Computed values

PET-OMAD-S (machine-learned potential) gives GaYGe (P63/mmc) an elastic stiffness coefficient c44 of 45.51 GPa, a νH of 0.347, a longitudinal wave speed cL in a polycrystal of 4.151 km s⁻¹, a shear sound speed (polycrystalline) of 2.010 km s⁻¹ and a Debye characteristic temperature from elastic data of 246.8 K.

PET-OMat-S (machine-learned potential) predicts that CoLaH6 (R-3m) has an elastic stiffness coefficient c44 of 36.88 GPa, a highest zone-center phonon frequency of the computed cell of 1895 cm⁻¹, a νH of 0.232, a longitudinal wave speed cL in a polycrystal of 5.038 km s⁻¹, a shear sound speed (polycrystalline) of 2.978 km s⁻¹ and a Debye characteristic temperature from elastic data of 482.8 K.

PET-OMat-S (machine-learned potential) gives VAu (P4/mmm) an elastic stiffness coefficient c44 of 95.39 GPa, a νH of 0.333, a longitudinal wave speed cL in a polycrystal of 4.111 km s⁻¹, a shear sound speed (polycrystalline) of 2.059 km s⁻¹ and a Debye characteristic temperature from elastic data of 274.8 K.

SevenNet-0 (machine-learned potential) gives CrMn2SiS6 (R3) an elastic stiffness coefficient c44 of 46.35 GPa, a νH of 0.315, a longitudinal wave speed cL in a polycrystal of 5.100 km s⁻¹, a shear sound speed (polycrystalline) of 2.652 km s⁻¹ and a Debye characteristic temperature from elastic data of 358.6 K.

MACE-MPA-0 (machine-learned potential) predicts that BeAg2PbSe4 (I-4) has an elastic stiffness coefficient c44 of 15.44 GPa, a νH of 0.386, a longitudinal wave speed cL in a polycrystal of 3.266 km s⁻¹, a shear sound speed (polycrystalline) of 1.406 km s⁻¹ and a Debye characteristic temperature from elastic data of 160.2 K.

MACE-MPA-0 (machine-learned potential) gives Ba5As2OTe (P4/mmm) (in the Ba5Sb2OTe lattice) an elastic stiffness coefficient c44 of 14.04 GPa, a νH of 0.237, a longitudinal wave speed cL in a polycrystal of 3.194 km s⁻¹, a shear sound speed (polycrystalline) of 1.876 km s⁻¹ and a Debye characteristic temperature from elastic data of 182.0 K.

MACE-MPA-0 (machine-learned potential) gives Pd2PTe3 (P-3m1) an elastic stiffness coefficient c44 of 11.54 GPa, a νH of 0.317, a longitudinal wave speed cL in a polycrystal of 2.639 km s⁻¹, a shear sound speed (polycrystalline) of 1.366 km s⁻¹ and a Debye characteristic temperature from elastic data of 157.3 K.

SevenNet-l3i5 (machine-learned potential) gives PdRbF6 (R-3m) an elastic stiffness coefficient c44 of 2.43 GPa and a νH of 0.348.

PBEsol gives OsNaCsO4 (I-4) an elastic stiffness coefficient c44 of 3.49 GPa, a νH of 0.352, a longitudinal wave speed cL in a polycrystal of 2.362 km s⁻¹, a shear sound speed (polycrystalline) of 1.128 km s⁻¹ and a Debye characteristic temperature from elastic data of 132.8 K.

MACE-MPA-0 (machine-learned potential) gives Al3InN2As2 (R3m) an elastic stiffness coefficient c44 of 31.86 GPa, a νH of 0.350, a Vickers hardness HV from an empirical formula of 4.631 GPa, a longitudinal wave speed cL in a polycrystal of 5.492 km s⁻¹, a shear sound speed (polycrystalline) of 2.635 km s⁻¹ and a Debye characteristic temperature from elastic data of 339.4 K.

PET-OMAD-S (machine-learned potential) predicts that ScInK2I6 (R3) has an elastic stiffness coefficient c44 of 3.44 GPa, a νH of 0.410, a longitudinal wave speed cL in a polycrystal of 2.074 km s⁻¹, a shear sound speed (polycrystalline) of 0.809 km s⁻¹ and a Debye characteristic temperature from elastic data of 78.31 K.

PET-OMat-S (machine-learned potential) predicts that Hg4MgS3Te2 (R3m) has an elastic stiffness coefficient c44 of 10.21 GPa, a νH of 0.359, a longitudinal wave speed cL in a polycrystal of 2.973 km s⁻¹, a shear sound speed (polycrystalline) of 1.394 km s⁻¹ and a Debye characteristic temperature from elastic data of 149.8 K.

LDA predicts that HgBe3S4 (P-43m) has an elastic stiffness coefficient c44 of 50.04 GPa, a νH of 0.304, a longitudinal wave speed cL in a polycrystal of 5.682 km s⁻¹, a shear sound speed (polycrystalline) of 3.016 km s⁻¹ and a Debye characteristic temperature from elastic data of 395.8 K.

PET-OMAD-S (machine-learned potential) predicts that Cs2ScBr5 (P4/mmm) has an elastic stiffness coefficient c44 of 4.65 GPa, a νH of 0.272, a longitudinal wave speed cL in a polycrystal of 2.231 km s⁻¹, a shear sound speed (polycrystalline) of 1.249 km s⁻¹ and a Debye characteristic temperature from elastic data of 122.2 K.

PET-OMAD-S (machine-learned potential) gives GeSc2S4 (I-4m2) an elastic stiffness coefficient c44 of 29.61 GPa, a νH of 0.258, a longitudinal wave speed cL in a polycrystal of 6.029 km s⁻¹, a shear sound speed (polycrystalline) of 3.441 km s⁻¹ and a Debye characteristic temperature from elastic data of 420.0 K.

GFN1-xTB (tight binding) predicts that Nb8Cr (I4/mmm) has an elastic stiffness coefficient c44 of 52.53 GPa, a νH of 0.330, a longitudinal wave speed cL in a polycrystal of 4.446 km s⁻¹, a shear sound speed (polycrystalline) of 2.237 km s⁻¹ and a Debye characteristic temperature from elastic data of 285.1 K.

SevenNet-0 (machine-learned potential) gives Al3RuW2 (R-3m) an elastic stiffness coefficient c44 of 71.73 GPa, a νH of 0.337, a longitudinal wave speed cL in a polycrystal of 5.276 km s⁻¹, a shear sound speed (polycrystalline) of 2.618 km s⁻¹ and a Debye characteristic temperature from elastic data of 357.4 K.

PET-OMat-S (machine-learned potential) gives In7N2P2Sb3 (R3m) an elastic stiffness coefficient c44 of 16.96 GPa, a νH of 0.349, a Vickers hardness HV from an empirical formula of 2.402 GPa, a longitudinal wave speed cL in a polycrystal of 3.529 km s⁻¹, a shear sound speed (polycrystalline) of 1.699 km s⁻¹ and a Debye characteristic temperature from elastic data of 189.3 K.

HSE06 gives V4C2SnPb (P-6m2) an elastic stiffness coefficient c44 of 76.66 GPa, a νH of 0.280, a longitudinal wave speed cL in a polycrystal of 5.305 km s⁻¹, a shear sound speed (polycrystalline) of 2.933 km s⁻¹ and a Debye characteristic temperature from elastic data of 406.7 K.

PET-OMAD-S (machine-learned potential) predicts that Hg2ZrSb (I-4m2) has an elastic stiffness coefficient c44 of 31.45 GPa, a νH of 0.348, a longitudinal wave speed cL in a polycrystal of 3.333 km s⁻¹, a shear sound speed (polycrystalline) of 1.609 km s⁻¹ and a Debye characteristic temperature from elastic data of 193.4 K.

GFN1-xTB (tight binding) gives HgPb3Te4 (P4/mmm) an elastic stiffness coefficient c44 of 15.09 GPa, a νH of 0.286, a longitudinal wave speed cL in a polycrystal of 3.953 km s⁻¹, a shear sound speed (polycrystalline) of 2.165 km s⁻¹ and a Debye characteristic temperature from elastic data of 232.3 K.

EAM (force field) predicts that Al2W5Ti (P-4m2) has an elastic stiffness coefficient c44 of 79.06 GPa, a νH of 0.323, a longitudinal wave speed cL in a polycrystal of 5.583 km s⁻¹, a shear sound speed (polycrystalline) of 2.852 km s⁻¹ and a Debye characteristic temperature from elastic data of 370.1 K.

PET-OMat-S (machine-learned potential) predicts that Ga3Ru4Mg (R-3m) has an elastic stiffness coefficient c44 of 56.19 GPa, a νH of 0.318, a longitudinal wave speed cL in a polycrystal of 5.299 km s⁻¹, a shear sound speed (polycrystalline) of 2.735 km s⁻¹ and a Debye characteristic temperature from elastic data of 376.2 K.

PET-OMat-S (machine-learned potential) predicts that PtLaGe2Si (I4mm) has an elastic stiffness coefficient c44 of 49.52 GPa, a νH of 0.311, a longitudinal wave speed cL in a polycrystal of 4.373 km s⁻¹, a shear sound speed (polycrystalline) of 2.289 km s⁻¹ and a Debye characteristic temperature from elastic data of 281.7 K.